Calculated properties

DFT (r2SCAN) predicts that monoclinic Al3Au2Ca2Ga (No. 8) has an elastic constant (C11) of 124 GPa, an elastic constant (C12) of 53.8 GPa, an elastic constant (C13) of 27.1 GPa, an elastic constant (C22) of 152 GPa, an elastic constant (C23) of 71.0 GPa and an elastic constant (C33) of 119 GPa.